Within HSE06, Bi$_2$LaAlO$_6$ in R3 is found to have a mixing enthalpy with respect to R3c BiAlO$_3$ and R3c BiLaO$_3$ of 122.8 meV atom⁻¹.